DFT results

Formula  System  Theory  Remark  Result
N-doped 4H-SiC (P6₃mc, 0.781% of Si sites substituted, 3.8×10²⁰ cm⁻³)  periodic neutral impurity centers of C1h symmetry, pseudo-cubic site with a first shell of 4 C, pristine r2SCAN lattice vectors, non-SOC calculation  LAK on r2SCAN geometries  not checked against measurements; another form is close in energy, and other methods may prefer it  shift on doping of the lowest level into which the valence band edge splits (minority spin) -0.064 eV; spectral weight of the lowest level into which the valence band edge splits (minority spin) 33 %; shift on doping of the second-lowest level into which the valence band edge splits (minority spin) 0.003 eV; spectral weight of the second-lowest level into which the valence band edge splits (minority spin) 49 %; shift on doping of the third-lowest level into which the valence band edge splits (minority spin) 0.467 eV; spectral weight of the third-lowest level into which the valence band edge splits (minority spin) 13 %
Pmc21 MgZnO₂ doped with 2.6×10^21 cm^-3 Mo on Zn sites (12.5% substitution)  ordered alloy, periodic neutral dopants, undoped r2SCAN lattice, site symmetry m, no SOC  HSE06 on r2SCAN geometries  not checked against measurements; the host is distorted throughout the cell; another form is close in energy, and other methods may prefer it; the valence band edge is ill-defined  shift on doping of the lowest level into which the valence band edge splits (majority spin) -0.536 eV; spectral weight of the lowest level into which the valence band edge splits (majority spin) 16 %; shift on doping of the second-lowest level into which the valence band edge splits (majority spin) -0.063 eV; spectral weight of the second-lowest level into which the valence band edge splits (majority spin) 38 %
ZnO (space group P63mc) doped with 2.6×10²¹ cm⁻³ Hf (6.25% of the Zn sublattice)  regular array of uncharged dopant atoms, r2SCAN-optimized cell of the undoped host, site point group 3m, spin-orbit effects omitted  TASK on r2SCAN geometries  not checked against measurements; another form is close in energy, and other methods may prefer it  shift on doping of the lowest level into which the valence band edge splits -0.592 eV; spectral weight of the lowest level into which the valence band edge splits 9 %; shift on doping of the second-lowest level into which the valence band edge splits 0.043 eV; spectral weight of the second-lowest level into which the valence band edge splits 61 %
Pb-substituted 3C-SiC (F-43m, 1.56% of the C sublattice, dopant concentration 7.6×10²⁰ cm⁻³)  periodic dopants in the neutral charge state, lattice vectors of the r2SCAN-relaxed undoped host, spin-orbit effects omitted  LAK on r2SCAN geometries  not checked against measurements  shift on doping of the lowest level into which the valence band edge splits -0.128 eV; spectral weight of the lowest level into which the valence band edge splits 85 %; shift on doping of the second-lowest level into which the valence band edge splits 1.298 eV; spectral weight of the second-lowest level into which the valence band edge splits 11 %
Ia-3 In₂O₃ containing 1.9×10²¹ Se atoms/cm³ in place of 6.25% of the In atoms  periodically repeated neutral dopants, site with 6 O neighbors and point symmetry 1, r2SCAN lattice constants of the pristine host, no SOC  LAK on r2SCAN geometries  not checked against measurements; another form is close in energy, and other methods may prefer it  shift on doping of the lowest level into which the valence band edge splits -0.222 eV; spectral weight of the lowest level into which the valence band edge splits 12 %; shift on doping of the second-lowest level into which the valence band edge splits 0.016 eV; spectral weight of the second-lowest level into which the valence band edge splits 46 %
Mg-doped Ge (Fd-3m, 6.8×10²⁰ cm⁻³, 1.56 at.% substitutional Mg)  periodically repeated neutral dopants, lattice constants fixed at the undoped r2SCAN values, no SOC, L-point conduction band edge  LAK on r2SCAN geometries  not checked against measurements  shift on doping of the lowest level into which the valence band edge splits -0.657 eV; spectral weight of the lowest level into which the valence band edge splits 15 %; shift on doping of the second-lowest level into which the valence band edge splits 0.223 eV; spectral weight of the second-lowest level into which the valence band edge splits 84 %
bismuth-doped diamond (Fd-3m, 3.12% of C sites substituted, 5.5×10²¹ cm⁻³)  periodic dopants in the neutral charge state, lattice vectors of the r2SCAN-relaxed undoped host, spin-orbit effects omitted  HSE06 on r2SCAN geometries  not checked against measurements; dopant states pin the Fermi level, so the carrier count is an estimate  shift on doping of the lowest level into which the valence band edge splits -1.619 eV; spectral weight of the lowest level into which the valence band edge splits 26 %; shift on doping of the second-lowest level into which the valence band edge splits 0.578 eV; spectral weight of the second-lowest level into which the valence band edge splits 63 %
BAs (F-43m) with O on 1.56% of the As sites (5.7×10²⁰ cm⁻³)  periodic array of neutral dopants, at the undoped r2SCAN lattice, site symmetry mm2, no spin-orbit coupling  TASK on r2SCAN geometries  not checked against measurements; another form is close in energy, and other methods may prefer it  shift on doping of the lowest level into which the valence band edge splits (majority spin) -0.281 eV; spectral weight of the lowest level into which the valence band edge splits (majority spin) 8 %; shift on doping of the second-lowest level into which the valence band edge splits (majority spin) -0.106 eV; spectral weight of the second-lowest level into which the valence band edge splits (majority spin) 56 %; shift on doping of the third-lowest level into which the valence band edge splits (majority spin) 0.119 eV; spectral weight of the third-lowest level into which the valence band edge splits (majority spin) 23 %
InGaZnO4 (R3m) with S on 1.56% of the O sites (7.7×10²⁰ cm⁻³)  crystal with Ga and Zn in separate layers, periodic array of neutral dopants, site beside 1 Ga and 3 Zn, at the undoped r2SCAN lattice, site symmetry 3m, no spin-orbit coupling  TASK on r2SCAN geometries  not checked against measurements; another form is close in energy, and other methods may prefer it  shift on doping of the lowest level into which the valence band edge splits -0.192 eV; spectral weight of the lowest level into which the valence band edge splits 38 %; shift on doping of the second-lowest level into which the valence band edge splits 0.187 eV; spectral weight of the second-lowest level into which the valence band edge splits 55 %
InAlP2 (P-4m2) with Si on 6.25% of the P sites (1.4×10²¹ cm⁻³)  ordered alloy, periodic array of neutral dopants, at the undoped r2SCAN lattice, no spin-orbit coupling  HSE06 on r2SCAN geometries  not checked against measurements; its carriers are neither clearly free nor bound; the valence band edge is ill-defined  shift on doping of the lowest level into which the valence band edge splits (minority spin) -0.311 eV; spectral weight of the lowest level into which the valence band edge splits (minority spin) 21 %; shift on doping of the second-lowest level into which the valence band edge splits (minority spin) 0.228 eV; spectral weight of the second-lowest level into which the valence band edge splits (minority spin) 43 %; shift on doping of the third-lowest level into which the valence band edge splits (minority spin) 0.815 eV; spectral weight of the third-lowest level into which the valence band edge splits (minority spin) 28 %
InGaZnO4 (R3m) with B on 11.1% of the Ga sites (1.4×10²¹ cm⁻³)  crystal with Ga and Zn in separate layers, periodic array of neutral dopants, at the undoped r2SCAN lattice, site symmetry m, no spin-orbit coupling  TASK on r2SCAN geometries  not checked against measurements; another form is close in energy, and other methods may prefer it; the valence band edge is ill-defined  shift on doping of the lowest level into which the valence band edge splits -0.249 eV; spectral weight of the lowest level into which the valence band edge splits 42 %; shift on doping of the second-lowest level into which the valence band edge splits 0.297 eV; spectral weight of the second-lowest level into which the valence band edge splits 21 %; shift on doping of the third-lowest level into which the valence band edge splits 0.340 eV; spectral weight of the third-lowest level into which the valence band edge splits 18 %
MoS₂ (2H polytype, P63/mmc) containing 3.7×10²⁰ Zr atoms per cm³ on 2% of its Mo lattice sites  non-SOC calculation, bulk layered phase, ordered array of charge-neutral dopants, undoped lattice constants from r2SCAN+rVV10  TASK on r2SCAN+rVV10 geometries  not checked against measurements; its carriers just fill a band of the ordered array, and might be free in a random alloy  shift on doping of the lowest level into which the valence band edge splits -0.427 eV; spectral weight of the lowest level into which the valence band edge splits 13 %; shift on doping of the second-lowest level into which the valence band edge splits 0.096 eV; spectral weight of the second-lowest level into which the valence band edge splits 85 %
Pmc21 MgZnO₂ doped with 1.3×10^21 cm^-3 W on Mg sites (6.25% substitution)  ordered alloy, periodic neutral dopants, undoped r2SCAN lattice, site symmetry m, no SOC  HSE06 on r2SCAN geometries  not checked against measurements; another form is close in energy, and other methods may prefer it  shift on doping of the lowest level into which the valence band edge splits (majority spin) -0.227 eV; spectral weight of the lowest level into which the valence band edge splits (majority spin) 9 %; shift on doping of the second-lowest level into which the valence band edge splits (majority spin) -0.008 eV; spectral weight of the second-lowest level into which the valence band edge splits (majority spin) 75 %